Calculated properties

Q: What does HISS give for the (10-10) hexagonal PdSn surface [P63/mmc] (film 3.5 angstroms in thickness) (remark: doubtful: it includes the strain energy of another functional's geometry)?
A: The E_surf is 0.97 J m⁻².

Q: What does r2SCAN give for the (10-11) rhombohedral V3Cr2Al2 surface [R-3m] (film 14.3 angstroms in thickness) (remark: doubtful)?
A: The E_surf is 2.56 J m⁻².

Q: What does r2SCAN give for the (010) surface of HgZn3Te4 [Cm] (10.9 Å film)?
A: The E_surf is 0.25 J m⁻².

Q: What does PET-OMat-S (machine-learned potential) give for the (110) surface of RuPtNi2 [P4/mmm] (9.3 Å film)?
A: The E_surf is 2.33 J m⁻².

Q: What does HSE06 give for the (010) orthorhombic Mo2Si3C5 surface [Imm2] (film 7.6 angstroms in thickness) (remark: doubtful: it includes the strain energy of another functional's geometry)?
A: The E_surf is 1.36 J m⁻².

Task: estimate the HSE06 result for the (010) MnP-type iridium monosilicide surface (film 6.5 angstroms in thickness) (remark: doubtful: it includes the strain energy of another functional's geometry).
Answer: E_surf 2.09 J m⁻²

Task: estimate the HISS result for the (11-20) trigonal Pd2CuIn surface [P3m1] (film 4.4 angstroms in thickness) (remark: doubtful: it includes the strain energy of another functional's geometry).
Answer: E_surf 1.02 J m⁻²

Q: What does LDA give for the (110) cubic TiCu2Ga surface [Fm-3m] (film 6.3 angstroms in thickness) (remark: doubtful: it includes the strain energy of another functional's geometry)?
A: The E_surf is 1.98 J m⁻².

Q: What does r2SCAN give for the (11-20) hexagonal YbPt2B surface [P6222] (film 6.2 angstroms in thickness)?
A: The E_surf is 1.73 J m⁻².

Q: What does r2SCAN+rVV10 give for the (110) surface of MnRh2Al [Fm-3m] (6.3 Å film)?
A: The E_surf is 2.42 J m⁻².

Task: estimate the PBEsol result for the (100) surface of CrRh [Cmmm] (11.4 Å film).
Answer: E_surf 3.10 J m⁻²

Task: estimate the HSE06 result for the (100) orthorhombic K2CuNbSe4 surface [Fddd] (film 4.3 angstroms in thickness) (remark: doubtful: it includes the strain energy of another functional's geometry).
Answer: E_surf 0.89 J m⁻²

Q: What does r2SCAN give for the (010) surface of NaNiO2 [Pmmn] (4.5 Å film)?
A: The E_surf is 0.51 J m⁻².

Task: estimate the SevenNet-l3i5+D3(BJ) (machine-learned potential) result for the (11-20) rhombohedral Sr2YSbO6 surface [R-3] (film 11.7 angstroms in thickness).
Answer: E_surf 1.37 J m⁻²

Q: What does PBEsol give for the (010) surface of Na6CdGe2 [C2/m] (7.8 Å film)?
A: The E_surf is 0.45 J m⁻².

Task: estimate the PBEsol result for the (101) tetragonal SrRh2Sn2 surface [I4/mmm] (film 4.1 angstroms in thickness).
Answer: E_surf 1.20 J m⁻²